Within r2SCAN+rVV10, Br1 Cs3 I1 (space group P2₁/m) is found to have a magnitude of CQ(Br) of 3.84 MHz and a frequency of the uppermost Br NQR line of 2.18 MHz. Within r2SCAN+rVV10, ordered Sr₁.₅Ca₀.₅Sb (space group Immm) is found to have a magnitude of CQ(Sb) of 46.4 MHz and a frequency of the uppermost Sb NQR line of 13.3 MHz. Co1 I1 O6 Rh1 (space group P3̄1c) was studied in r²SCAN, where its magnitude of CQ(O) equals 9.07 MHz and its frequency of the uppermost O NQR line equals 2.50 MHz. As1 Mg1 Na1 Te3 (space group P2₁/m) was studied in r2SCAN+rVV10, where its magnitude of CQ(Mg) equals 3.45 MHz, its frequency of the uppermost Mg NQR line equals 1.03 MHz, its arsenic electric field gradient (Vzz) equals -5.28 ×10²¹ V/m², its asymmetry parameter of the electric field gradient at As equals 0.38, its magnitude of CQ(As) equals 39.7 MHz and its frequency of the uppermost As NQR line equals 20.3 MHz.